formula & space group & system & method & result & lab value \\
\hline
tetragonal yttrium dicarbide & No. 139 & (110) facet & r2SCAN+rVV10 & surface formation energy 0.96 J/m^2 & - \\
silver tantalate (AgTaO$_3$) & No. 148 & - & HSE & calculated minimum direct band gap 3.95 eV; calculated band gap with SOC 3.85 eV; density 8.09 g cm⁻³; formation energy ΔE$_{cp}$ relative to the most competing phases 7 meV per atom & AgTaO3 (perovskite type): density 9.244 g/cm³ (X-ray cell volume) \\
Ti$_2$Zn$_2$N & No. 164 & - & r²SCAN & rigidity modulus 92 GPa; elastic modulus 226 GPa & - \\
Sr$_2$Pt(OH)$_2$S$_2$ & No. 12 & - & HSE & calculated electronic band gap 2.42 eV & - \\
Na$_2$Pd$_6$SiH & No. 225 & - & r²SCAN & volume 15.4 Å3/atom & - \\
Bi$_6$MoO$_9$Cl$_6$ & No. 7 & - & HSE & calculated minimum direct band gap 3.12 eV; calculated band gap with SOC 2.69 eV & - \\
Lu$_5$Pd$_2$Cu & No. 140 & (102) facet & r²SCAN & surface formation energy 1.17 J/m^2 & - \\
LaPd$_5$Cu$_2$ & No. 139 & - & r²SCAN & rigidity modulus 43 GPa; elastic modulus 117 GPa & - \\
CdIn$_4$As$_4$Te & No. 164 & - & r2SCAN+rVV10 & volume 29.5 Å3/atom & - \\
Si3O6S & P21 & (102) surface & r²SCAN & surface formation energy 1.69 J/m^2 & - \\
Pb$_2$InTe$_2$Br & No. 63 & - & r2SCAN+rVV10 & rigidity modulus 12 GPa; elastic modulus 30 GPa & - \\
LaV$_3$O$_9$ & No. 20 & - & HSE & calculated electronic band gap 4.14 eV & - \\